Compound & Space group & System & Functional & Result \\
\hline
titanium(IV) sulfide & - & 2D sheet & WC & work function 5.74 eV \\
tetragonal Ti2Hf4SiGeO16 & #115 & - & PET-OMat-S (machine-learned potential) & elastic constant C44 52.34 GPa \\